[r²SCAN ΔSCF] low-density a-InGaZnO4 (ρ = 5.53 g/cm³), Zn atom (with a share of the trapped electrons; neighbours O at 1.91 and 2.03 Å; nearest metal Ga at 2.50 Å; 1.75 Å from the defect) at an O vacancy (charge 0; the missing O was bonded to 1 Ga and 3 Zn; nearest metals Zn at 1.7 Å, Ga at 1.8 Å, Zn at 2.2 Å, Zn at 3.3 Å and Zn at 3.5 Å) (remark: not checked against measurements; a learned potential made the glass): core-level Zn 2p binding-energy shift (relative to its element's mean in the defect-free film) = 0.11 eV